DFT results

| formula | symmetry | functional | maximum ρλ over the transport axes [×10⁻¹⁶ Ω m²] |
|---|---|---|---|
| MnFeIrGe | Pmn21, orthorhombic | DFT-r2SCAN | 23.6 |